{"formula": "MgLaYAl", "sg": "F-43m", "xc": "AM05", "ΔE_f [eV/atom]": -0.26}
{"formula": "Zr2AuAl2", "sg": "P4/mbm", "xc": "r2SCAN+rVV10", "remark": "doubtful: it includes the strain energy of another functional's geometry", "ΔE_f [eV/atom]": -0.65}
{"formula": "CaMgSi3", "sg": "Pmn21", "xc": "LDA", "ΔE_f [eV/atom]": -0.07}
{"formula": "AlPS2Se2", "sg": "P1", "xc": "LDA", "remark": "doubtful: it includes the strain energy of another functional's geometry", "ΔE_f [eV/atom]": -0.49}
{"formula": "Sc2AuO2", "sg": "I4/mmm", "xc": "optB88-vdW", "ΔE_f [eV/atom]": -2.78}
{"formula": "Ag2CdSnS2Se2", "sg": "Fmm2", "xc": "HSE06", "ΔE_f [eV/atom]": -0.44}
{"formula": "Tl2Ga2STe3", "sg": "P3m1", "xc": "HSE06+D3(BJ)", "ΔE_f [eV/atom]": -0.25}
{"formula": "Cs2BeO2", "sg": "I4/mmm", "xc": "SCAN+rVV10", "ΔE_f [eV/atom]": -1.97}
{"formula": "ZnCdHg3STe4", "sg": "Cm", "xc": "SG4", "ΔE_f [eV/atom]": -0.21}
{"formula": "SrCaAg2Cu2Si4", "sg": "C222", "xc": "MACE-MPA-0 (machine-learned potential)", "ΔE_f [eV/atom]": -0.30}
{"formula": "AlSiTe3", "sg": "C2/m", "xc": "rVV10", "ΔE_f [eV/atom]": -0.22}
{"formula": "LiYPtPb", "sg": "F-43m", "xc": "r2SCAN-L", "ΔE_f [eV/atom]": -0.75}
{"formula": "Mg7Zn", "sg": "Fm-3m", "xc": "PBEsol", "ΔE_f [eV/atom]": 0.02}
{"formula": "Sc2PtO2", "sg": "I4/mmm", "xc": "WC", "ΔE_f [eV/atom]": -2.67}
{"formula": "Hg3CdSe2Te2", "sg": "Pmm2", "xc": "r²SCAN", "ΔE_f [eV/atom]": -0.32}
{"formula": "TiSiC2", "sg": "Pmc21", "xc": "LDA", "remark": "doubtful: it includes the strain energy of another functional's geometry", "ΔE_f [eV/atom]": -0.10}